{"formula": "zinc-blende CdTe", "case": "tellurium vacancy, charge +2, atom: Te with 4 Cd at 2.76 to 2.88 Å, 4.7 Å from the defect", "xc": "r²SCAN ΔSCF", "remark": "such values missed their lab check, which had only other elements", "Te 3d core-electron binding energy shift (ΔCEBE) relative to the pristine lattice [eV]": 0.59, "initial-state Te 3d binding-energy shift with respect to the pristine crystal [eV]": 0.58, "final-state relaxation contribution to the Te 3d BE shift from the perfect-lattice value [eV]": 0.01}